With PBE+D3(BJ), we obtain for CdZn2S3 (Imm2) a theoretical min. direct gap of 1.528 eV.
Calculations on Cr₂AgTe₄ (Fd-3m, cubic) with GGA-PBE yield a net spin moment of 0.78 Bohr magnetons per atom.
Calculations on W₄S₃Se₅ (P3m1, trigonal) (+2.25% uniaxial strain along [0001], other dimensions held) with HSE06@PBE yield a theoretical min. direct gap of 1.418 eV.
With GGA-PBEsol, we obtain for Co₄GeSi₃ (Pm, monoclinic) an avg. NN distance at the Co site (10 neighbors) of 2.496 Å.